Zn replacing Li in ferroelectric NbLiO3 was studied in DD-RSH-CAM (remark: this method missed its lab check), where its donor ionization energy (+/0) equals 0.92 eV.
Within DD-PBE0, interstitial H in amorphous In-Si oxide (In:Si = 14:1) (152-atom sample no. 1) (remark: a learned potential made the glass; not checked against measurements) is found to have an E_c − E(+1/-1) between the ground-state sites of the two charge states (q = -1: hydride only) of -0.90 eV and an E_C − ε(+1/-1) with each charge state at its lowest-energy site of -0.90 eV.
Within HSE06, low-density amorphous InGaZnO4 (4.75 g/cm³) containing one interstitial O2 molecule (sites beside voids, averaged) (remark: a learned potential made the glass; not checked against measurements, and a related check on crystals missed) is found to have a charge-state transition level (0/2-) under the CBM of 0.24 eV, a charge-state transition level (0/-) under the CBM of 0.49 eV and a charge-state transition level (-/2-) under the CBM of -0.01 eV.
the O-site F dopant in amorphous InGaZnO (In/Ga/Zn = 5/1/3) (O site, original bond lengths Zn–O 1.99 Å, In–O 2.08 Å, Zn–O 2.12 Å, In–O 2.19 Å) was studied in DD-PBE0 (remark: a learned potential made the glass; not checked against measurements; one site in one model; one of its charges may have a lower form; may include the glass's own relaxation), where its charge-state transition level (+/-) under the CBM equals -0.59 eV.
interstitial H in amorphous Ga-Sn-Zn oxide (Ga:Sn:Zn = 1:2:4) (mean over sites) was studied in HISS (remark: a learned potential made the glass; not checked against measurements), where its charge-state transition level (+/-) under the CBM equals -0.03 eV, its trap depth below E_C of the (+1/-1) level, after any downhill migration hop in each charge state equals -0.03 eV and its (+1/-1) transition level below the conduction band minimum (only hydride configurations counted for charge -1) equals -0.52 eV.
N on O's site in amorphous Ga-Zn oxide (Ga:Zn = 2:1) (mean over sites) was studied in r²SCAN (remark: a learned potential made the glass; not checked against measurements, and a related check on crystals missed; a single hole may be bound too weakly), where its donor ionization energy (+/0) equals 1.37 eV, its charge-state transition level (0/-) under the CBM equals 1.00 eV, its charge-state transition level (+/0) referenced to the VBM equals 0.49 eV and its acceptor ionization energy (0/-) equals 0.86 eV.
Within HSE06, an O vacancy in amorphous In-Sc oxide (In:Sc = 5:1) (mean over 3 sites with 3 In + 1 Sc around the O site) (remark: a learned potential made the glass; not checked against measurements; the RPA puts such levels lower in energy; leaves out sites that trap nothing; at some sites another trap is over 1 eV lower) is found to have a +2/0 charge transition level below the conduction-band edge, without any site change between charge states of -0.24 eV.
Within HSE06 (relaxed in HSE06), self-trapped holes (a peroxide at charge +2) in amorphous Ga-Zn oxide (Ga:Zn = 1:2) (mean over sites at the top of the valence band) (remark: a learned potential made the glass; not checked against measurements, and a related check on crystals missed) is found to have a charge-state transition level (2+/0) under the CBM of 2.17 eV, a charge-state transition level (2+/+) under the CBM of 2.05 eV, a donor ionization energy (+/0) of 2.41 eV, a charge-state transition level (2+/0) referenced to the VBM of 0.59 eV, a charge-state transition level (2+/+) referenced to the VBM of 0.74 eV and a charge-state transition level (+/0) referenced to the VBM of 0.38 eV.
Within HSE06, F on O's site in amorphous In-Ga-Zn oxide (In:Ga:Zn = 1:3:2) (at an O site originally bonded to Ga at 1.86 Å, Ga at 1.89 Å, In at 2.19 Å) (remark: a learned potential made the glass; not checked against measurements; one site in one model; one of its charges may have a lower form; includes a lasting rearrangement of the glass) is found to have a charge-state transition level (+/-) under the CBM of -0.27 eV.
Within DD-PBE0, a substitutional nitrogen impurity (N_O) in an amorphous oxide of Ga and Zn in the atomic ratio 1:1 (O site, originally CN = 3 with r(O–Ga) = 1.85, 1.86, 1.87 Å) (remark: a learned potential made the glass; not checked against measurements, and a related check on crystals missed; a single hole may be bound too weakly; one site in one model) is found to have a donor ionization energy (+/0) of 2.07 eV, a charge-state transition level (0/-) under the CBM of 1.76 eV, a charge-state transition level (+/0) referenced to the VBM of 2.34 eV and an acceptor ionization energy (0/-) of 2.65 eV.
Within HSE06, Sb on Ti's site in tetragonal BaTiO3 in P4mm (remark: the perfect host is probably unstable at 0 K; a charge may not be stable; the host's gap is unsure; this method missed its lab check) is found to have a donor ionization energy (+/0) of 0.19 eV and a charge-state transition level (0/-) under the CBM of 0.05 eV.
(O2)_i in a-InZnO (In:Zn = 1:1) (sites beside voids, averaged) was studied in r²SCAN (remark: a learned potential made the glass; not checked against measurements, and a related check on crystals missed), where its charge-state transition level (0/2-) under the CBM equals 0.16 eV.
Within DD-PBE0, a substitutional H on an O site in amorphous indium yttrium oxide (In/Y = 5/1) (site mean) (remark: a learned potential made the glass; not checked against measurements; some of its traps are shallow in r2SCAN, and may ionise in a larger cell) is found to have a charge-state transition level (+/-) under the CBM of -0.40 eV and a trap depth below E_C of the (+1/-1) level, after any downhill migration hop in each charge state of -0.47 eV.
Within r²SCAN, a substitutional nitrogen impurity (N_O) in an amorphous oxide of Ga and Zn in the atomic ratio 5:1 (O site, originally CN = 3 with r(O–Ga) = 1.84, 1.88, 1.90 Å) (remark: a learned potential made the glass; not checked against measurements, and a related check on crystals missed; the RPA puts such levels lower in energy; one site in one model) is found to have a charge-state transition level (+/-) under the CBM of 1.44 eV.
Within HSE06, amorphous tin zinc oxide (Sn:Zn = 1:2 in atomic ratio) with interstitial hydrogen (mean across samples) (remark: a learned potential made the glass; not checked against measurements; the RPA puts such levels lower in energy) is found to have an E_c − E(+1/-1) between the ground-state sites of the two charge states (q = -1: hydride only) of -0.79 eV.
Within HSE06 (relaxed in HSE06), an interstitial H atom in amorphous InGaSnZnO of composition In:Ga:Sn:Zn = 2:1:1:2 (model 4 (145 atoms/cell)) (remark: a learned potential made the glass; not checked against measurements; the RPA puts such levels lower in energy) is found to have an E_c − E(+1/-1) between the ground-state sites of the two charge states (q = -1: hydride only) of -1.10 eV and an E_C − ε(+1/-1) with each charge state at its lowest-energy site of -0.78 eV.
Within HISS, Cl on O's site in amorphous Ga2O3 (at an O site originally bonded to Ga at 1.90 Å, Ga at 1.90 Å, Ga at 1.98 Å) (remark: a learned potential made the glass; not checked against measurements; one site in one model; one of its charges may have a lower form) is found to have a charge-state transition level (+/-) under the CBM of 0.05 eV.
Within HSE06, O vacancy in amorphous Ga–Zn–O with a cation ratio Ga:Zn of 1:5 (O environment 2Ga + 1Zn, 4-site mean) (remark: a learned potential made the glass; not checked against measurements; the RPA puts such levels lower in energy) is found to have a charge-state transition level (2+/0) under the CBM of 0.31 eV.
oxygen interstitial defect in amorphous In-Ga-Zn oxide of metal composition In:Ga:Zn = 10:1:1 (at a site where it relaxes in charge state 0 to a peroxide ion, with O–In bonds of 2.17 and 2.21 Å on one O and 2.16 and 2.24 Å on the other) was studied in HSE06 (remark: a learned potential made the glass; not checked against measurements, and a related check on crystals missed; the RPA puts such levels lower in energy; one site in one model; includes a lasting rearrangement of the glass), where its charge-state transition level (0/2-) under the CBM equals 0.24 eV.
Within HSE06 (relaxed in HSE06), interstitial H in amorphous SnO2 (mean over sites) (remark: a learned potential made the glass; not checked against measurements; the RPA puts such levels lower in energy; some of its traps are shallow in r2SCAN, and may ionise in a larger cell) is found to have a charge-state transition level (+/-) under the CBM of -0.78 eV and a trap depth below E_C of the (+1/-1) level, after any downhill migration hop in each charge state of -0.79 eV.